DFT results

rev-vdW-DF2 with spin-orbit coupling run on PtS2-supported PtSSe layer (Se-Pt-S bottom to top) in AbC BcA registry, sites lettered from the bottom, anions in capitals, strained to a common lattice (remark: not checked against measurements) finished: calculated band gap Eg = 0.92 eV
RPBE run on Ru at the coincidence interface of Cu(111) with Ta-terminated rock-salt TaN(111), one solute atom per 0.72 nm², matched at 13:9 surface cells, rotated by 13.9°, TaN strained by -2.3% and -2.3% (remark: not checked against measurements; an idealized interface, with no sites tried inside the TaN; the partner has distorted) finished: segregation energy at the preferred site with respect to the substitutional position in bulk Cu (negative = exothermic) = -0.79 eV
RPBE//r²SCAN+rVV10 run on (111) surface of germanium with one H atop every top-layer Ge atom, etch step (*Ge)SiF3 + F(g) → *Ge• + SiF4(g) (F• breaking the last Si-Ge back bond, from the Si side), 1.25 nm² cell (remark: r2SCAN+rVV10 missed its lab check on barriers; its electronic state is in doubt; no saddle was found; semilocal DFT tends to lower or remove radicals' barriers) finished: largest cumulative energy rise from any state to a later one on the reaction and desorption pathway = 0.00 eV
DD-r²SCAN run on α-stannous oxide in P4/nmm, O-site vacancy (V_O), net spin 1 μB at charge +1 and 0 μB at charge 0 (remark: one charge is never the lowest (negative U); from an extrapolated curve; such barriers missed their lab check, and real ones can be far lower) finished: ΔEb for electron capture, q = +1 (classical, from potential energy curves along the configuration coordinate) = 0.03 eV
HSE06 on r²SCAN+rVV10 geometries run on perovskite SrZrO3 supercell of 8 formula units with 2 Zr replaced by Nb and 1 Sr removed, lowest arrangement found, stress-free, space group P1 (remark: not checked against measurements) finished: calculated band gap Eg = 4.60 eV
HSE06 run on w-aluminum nitride, Ti–H complex (Ti_Al–H_i), charge -2, spin 1, about Cs symmetry, nucleus: Al with 4 N at 1.83 to 1.91 Å, 3.23 Å from the atom with the most spin, mean of 2 alike finished: quadrupole coupling constant CQ(²⁷Al) = -5.29 MHz, quadrupolar asymmetry parameter ηQ = 0.36, local spin population from Voronoi analysis = 0.005 electrons, net s-electron spin within the atom's projector augmented-wave sphere = 0.001 electrons, net p-electron spin within the atom's projector augmented-wave sphere = 0.002 electrons
rev-vdW-DF2 with spin-orbit coupling run on bilayer of GaSe-type Ga2SeTe (Te-Ga-Ga-Se from the bottom) on ZrSe2 in AbC AbbA stacking, sites lettered from the bottom, anions in capitals, strained to a common lattice (remark: not checked against measurements; rough, as the gap is nearly or fully closed) finished: Ev(Γ) vs. top-surface vacuum level = -5.009 eV, fraction of the VBM probability density in layer 1 from the bottom = 1 %, fraction of the VBM probability density in layer 2 from the bottom = 99 %, EC(M) − E_vac,top = -5.297 eV, share of the CBM partial charge density in layer 1 from the bottom = 98 %, share of the CBM partial charge density in layer 2 from the bottom = 2 %
r²SCAN with a full core hole run on non-crystalline In–Ga–Zn oxide with [In]:[Ga]:[Zn] = 4:1:1, O atom (neighbours In at 2.18 Å (which has 5 O), In at 2.26 Å (5 O), In at 2.31 Å (6 O), In at 2.35 Å (5 O); 2.15 Å from the defect) at an O vacancy (charge +2; the missing O was bonded to 2 In and 1 Zn; nearest metals Zn at 1.9 Å, In at 1.9 Å, In at 2.3 Å, In at 3.1 Å and In at 3.2 Å), 1 eV broadening, energy scale calibrated to ZnO's measured peak (remark: not checked against measurements; a learned potential made the glass) finished: O K-edge XANES peak height (absolute cross section, peak 1 of 2) = 1.17 Mb, O K-edge absorption cross section at the 2nd of 2 peaks = 0.79 Mb
ωB97X-D3(BJ) run on gaseous SiH2(PH3)⁻, doublet, in loosely held pieces, anion of: dihydrido(phosphine)silicon finished: minimum Si-H distance = 1.546 angstrom, r(Si-P) = 4.000 angstrom
PBEsol (partly with r²SCAN force constants) + T-matrix and Boltzmann transport run on rutile stannic oxide in P42/mnm, Co substitutional on Sn (Co_Sn), neutral, 1 unpaired electron, averaged over directions (remark: the same calculation in r2SCAN missed its lab check; leaves out scattering by the defect's spin or reorientation; sensitive to a small gap between the defect's levels) finished: phononic thermal conductivity at 300 K with 1 × 10¹⁷ defects per cubic centimeter = 38.4 W m-1 K-1, lattice component of the thermal conductivity at 300 K with 1 × 10¹⁸ defects per cm³ = 38.3 W m-1 K-1, phonon thermal conductivity at 300 K and a defect density of 1 × 10¹⁹ cm⁻³ = 37.4 W m-1 K-1, κ_latt(300 K) at a defect concentration of 1×10²⁰ cm⁻³ = 31.7 W m-1 K-1, κL at 300 K with 1 × 10²¹ defects/cm³ = 18.0 W m-1 K-1
r²SCAN-D4//ωB97X-D3(BJ) run on gas-phase protolysis Ti(N(CH3)2)3Cp + N2H4 → Ti(N(CH3)2)3(NH2NH) + CpH (remark: the same calculation in ωB97M-V missed its lab check on transition metals' reaction enthalpies) finished: ΔrH(298 K) = 39.0 kJ mol⁻¹
PBEsol run on Ni-site Co in the Σ5 (210)/[001] symmetric tilt GB of NiAl with the CsCl structure, 1.36 solute atoms per nm² (remark: not checked against measurements; the solute's site lies off the boundary plane) finished: ΔE_seg, most stable site, referenced to the like site in bulk NiAl (negative for binding) = 0.03 eV
HSE06 ΔSCF on r²SCAN geometries run on amorphous In-Ga-Zn oxide (In:Ga:Zn = 5:1:3), O atom (neighbours Zn at 2.00 Å (which has 4 O), In at 2.11 Å (5 O), Zn at 2.15 Å (4 O), In at 2.22 Å (5 O); 3.76 Å from the defect) at an O vacancy holding one H (charge -1; as H on metal; the missing O was bonded to 2 In and 2 Zn; nearest metals In at 1.6 Å, In at 2.0 Å, Zn at 2.1 Å, Zn at 3.2 Å and Zn at 3.5 Å) (remark: not checked against measurements; a learned potential made the glass; metals trap two of the electrons, and in HSE06 such forms are almost never as stable as charge +1; without the cell's charged background, about 0.2 eV higher per unit of positive charge) finished: O 1s binding energy relative to the average for oxygen in the defect-free film = 0.24 eV
transition-state theory on r²SCAN+rVV10 run on single Cu adatom on I-covered Pt(111) (θ_I = 0.25 ML) (remark: not checked against measurements; the program warned about an electronic state; the slab's magnetism may be an artefact; the added element's arrangement is assumed; the prefactor is assumed, and may be tenfold off) finished: k_hop per path along the easiest direction (T = 25 °C) = 2.3e+06 s⁻¹, k_hop per path along the easiest direction (T = 100 °C) = 5.6e+07 s⁻¹, k_hop per path along the easiest direction (T = 250 °C) = 2.3e+09 s⁻¹, k_hop per path along the easiest direction (T = 400 °C) = 2e+10 s⁻¹
r2SCAN run on amorphous oxide of In and Ga in the atomic ratio 3:1, In atom (neighbours O at 2.01, 2.04, 2.05, 2.23 and 2.43 Å; nearest metal Ga at 3.28 Å; 2.23 Å from the defect) at an O vacancy (charge +2; the missing O was bonded to 3 In and 1 Ga; nearest metals In at 1.9 Å, In at 2.2 Å, Ga at 2.4 Å, In at 2.6 Å and In at 3.3 Å) (remark: such values missed their lab check, which had only other elements; a learned potential made the glass) finished: ¹¹⁵In C_Q = 270 MHz, ηQ = 0.13
rev-vdW-DF2 + harmonic transition-state theory run on outward diffusion of O at the Si-terminated C49-TiSi2(021) surface, axes a < c < b, 1.2 O atoms/nm², from its most stable site 2.37 to 4.73 Å deep to that up to 2.37 Å deep (remark: not checked against measurements; the real surface would probably be partly covered by its own adatoms) finished: log₁₀(k/s⁻¹) at 200 °C = 8.5, log₁₀(k/s⁻¹) at 300 °C = 9.3, log₁₀(k/s⁻¹) at 400 °C = 9.8